Computed values

Q: What does r2SCAN meta-GGA give for Au at the Fe position (next to 4 Fe and 4 Ga) in D03 Fe3Ga (1 in 24)?
A: The energy of substitution is 0.10 eV.

Q: What does r2SCAN meta-GGA give for Ni substituting for Ir (site 3 of 3) in RuIr3 in C2/m (1 in 24)?
A: The energy of substitution is 0.34 eV.

Q: What does HISS+SOC give for the (100) surface of Pb4AsI5 in C2/m (9.6 Å film)?
A: The electron affinity is 4.41 eV.

Q: What does HSE06 hybrid DFT give for Gd substituting for Ba (site 1 of 2) in BaTiO3 in C2221 (1 in 6)?
A: The energy of substitution is 0.38 eV.

Task: estimate the SevenNet-0 (machine-learned potential) result for Y2RhZn6 in P-3m1.
Answer: min. optical phonon freq. at Γ (imag. as negative) 37.12 cm⁻¹

Q: What does DFT-LDA give for Mg2Al2S2Se3 in P-3m1?
A: The calculated band-gap energy is 1.36 eV.

Q: What does vdW-DF3-opt2 give for neutral Sr on the Ba site in BaSr2Ca4 in P3m1 (28-atom cell, from the pure elements) (remark: doubtful: it includes the strain energy of another functional's geometry)?
A: The formation energy is -0.02 eV.

Task: estimate the DFT (PBEsol) result for a (001)-oriented film of CoNi (about 8 Å thick ({10-11} on the underlying hexagonal axes), with Ir for the outermost Co).
Answer: total magnetic moment per atom 0.84 μB per atom

Task: estimate the r2SCAN+rVV10 result for Ta at the Fe position in B2 FeSi (1 in 16).
Answer: energy of substitution 3.12 eV

Q: What does r2SCAN meta-GGA give for a neutral Mo vacancy (site 3 of 7) in W3Mo13 in Amm2 (32-atom cell)?
A: The mean outward relaxation of the nearest neighbours around the defect is -0.011 Å and the max. displacement of host atoms is 0.031 Å.

Task: estimate the OFR2 result for neutral Si on the Co site in CoPdSi4 in R-3m (24-atom cell).
Answer: density of states N(E) averaged over approximately E_F ± 0.4 eV 0.289 states/eV per atom

Task: estimate the MACE-MPA-0 (machine-learned potential) result for Ti8Ga4CN3 in P-3m1.
Answer: formation energy per atom -1.13 eV/atom

Task: estimate the r2SCAN meta-GGA result for the (001) surface of TaVSi in Pnma (7.8 Å film).
Answer: density of states N(E) averaged over approximately E_F ± 0.2 eV 0.646 states/eV per atom

Task: estimate the r2SCAN meta-GGA result for a neutral interstitial Li atom in In4AlAs5 in Cm (30-atom cell, from the pure elements) (remark: doubtful: the cell, or its vacuum, may be too small for this result).
Answer: formation energy 0.01 eV

Q: What does HSE06 hybrid DFT give for the (100) surface of Ir4CuGa3 in I4/mmm (10.6 Å film)?
A: The electron work function is 5.03 eV.

Q: What does HSE06 hybrid DFT give for the (010) surface of VO2 in P-1 (15.0 Å film) (remark: doubtful: it includes the strain energy of another functional's geometry)?
A: The surface energy γ is 0.47 J/m².